Simulation summary

r2SCAN run on Sc2AuC (P63/mmc) finished: hyperbolic window width = 0.00 eV, mean interband ε″ (800–2500 nm) = 18
r2SCAN run on Sc2CoNiGa4 (Amm2) finished: hyperbolic window width = 0.00 eV, mean interband ε″ (800–2500 nm) = 26
r2SCAN run on GdScZn4 (P6/mmm) finished: hyperbolic window width = 0.00 eV, mean interband ε″ (800–2500 nm) = 30
r2SCAN run on Mg2Ir3Sn (Cmmm) finished: hyperbolic window width = 0.00 eV, mean interband ε″ (800–2500 nm) = 19
r2SCAN run on Sr2Mg15Zn2 (R-3m) finished: hyperbolic window width = 0.00 eV, mean interband ε″ (800–2500 nm) = 57
r2SCAN run on La2PtAu (P21/m) finished: hyperbolic window width = 0.00 eV, mean interband ε″ (800–2500 nm) = 24
r2SCAN run on Ba2Mg12Al5 (R-3m) finished: hyperbolic window width = 0.00 eV, mean interband ε″ (800–2500 nm) = 69
r2SCAN run on LaPt2Al4Si (P4/nmm) finished: hyperbolic window width = 0.00 eV, mean interband ε″ (800–2500 nm) = 32
r2SCAN run on Rh5Pt (P4/mmm) finished: hyperbolic window width = 0.00 eV, mean interband ε″ (800–2500 nm) = 64
r2SCAN run on Ti3TaW (C2/m) finished: hyperbolic window width = 0.00 eV, mean interband ε″ (800–2500 nm) = 50
r2SCAN run on Au7Ga5 (P-1) finished: hyperbolic window width = 0.00 eV, mean interband ε″ (800–2500 nm) = 64
r2SCAN run on La3Os (Pnma) finished: hyperbolic window width = 0.00 eV, mean interband ε″ (800–2500 nm) = 47